DFT results

trigonal AuZr3CN (space group P-3m1, #164); r²SCAN; nearest neighbours (Zr–C): 2.27 Å; nearest neighbours (Zr–N): 2.28 Å; nearest neighbours (Zr–Au): 2.91 Å
cubic Zn2IrMg (space group Fm-3m, #225); r²SCAN; nearest neighbours (Ir–Zn): 2.66 Å; nearest neighbours (Mg–Zn): 2.66 Å
monoclinic Ca4PS2Br (space group P2/m, #10); r²SCAN; nearest neighbours (Ca–S): 2.79 Å; nearest neighbours (Ca–P): 2.84 Å; nearest neighbours (Ca–Br): 2.98 Å
tetragonal AlZrRu2 (space group P4/mmm, #123); r²SCAN; nearest neighbours (Ru–Al): 2.71 Å; nearest neighbours (Ru–Zr): 2.71 Å
triclinic C18H11ClN2S (space group P-1, #2); r2SCAN+rVV10; nearest neighbours (C–H): 1.08 Å; nearest neighbours (C–N): 1.16 Å; nearest neighbours (C–C): 1.39 Å; nearest neighbours (C–Cl): 1.74 Å; nearest neighbours (C–S): 1.76 Å
orthorhombic W2Sc5C7 (space group Cmmm, #65); r²SCAN; nearest neighbours (C–C): 1.34 Å; nearest neighbours (W–C): 2.04 Å; nearest neighbours (Sc–C): 2.29 Å
tetragonal GaPt4Pd4 (space group I4/mmm, #139); r²SCAN; nearest neighbours (Pd–Pd): 2.71 Å; nearest neighbours (Pd–Ga): 2.73 Å; nearest neighbours (Pt–Ga): 2.75 Å
Cs3K2NpF9 (space group P-3m1); r2SCAN+U; nearest neighbours (Np–F): 2.17 Å; nearest neighbours (K–F): 2.52 Å; nearest neighbours (Cs–F): 2.87 Å
monoclinic YHoTl2Se4 (space group P2/m, #10); r2SCAN+rVV10; nearest neighbours (Ho–Se): 2.85 Å; nearest neighbours (Y–Se): 2.87 Å; nearest neighbours (Tl–Se): 3.28 Å
orthorhombic Mo8W3Ta (space group Cmmm, #65); r²SCAN; nearest neighbours (Mo–Mo): 2.72 Å; nearest neighbours (W–Mo): 2.72 Å; nearest neighbours (Ta–Mo): 2.76 Å
tetragonal Co2KAs2 (space group I4/mmm, #139); r²SCAN; nearest neighbours (Co–As): 2.29 Å; nearest neighbours (K–As): 3.38 Å
orthorhombic Bi2TlSr3 (space group Immm, #71); r2SCAN+rVV10; nearest neighbours (Sr–Bi): 3.40 Å; nearest neighbours (Sr–Tl): 3.45 Å
La8CoIrAu2 (space group P2/m); r²SCAN; nearest neighbours (La–Co): 2.48 Å; nearest neighbours (La–Ir): 2.71 Å; nearest neighbours (La–Au): 3.05 Å
orthorhombic IrSr3Ge3 (space group Cmcm, #63); r²SCAN; nearest neighbours (Ir–Ge): 2.58 Å; nearest neighbours (Ge–Ge): 2.76 Å; nearest neighbours (Sr–Ge): 3.15 Å
orthorhombic FeMo3 (space group Cmmm, #65); r²SCAN; nearest neighbours (Mo–Fe): 2.62 Å; nearest neighbours (Mo–Mo): 2.67 Å
Pd4Ag3Zn2 (space group C2/m); r²SCAN; nearest neighbours (Pd–Zn): 2.66 Å; nearest neighbours (Ag–Ag): 2.73 Å; nearest neighbours (Pd–Ag): 2.73 Å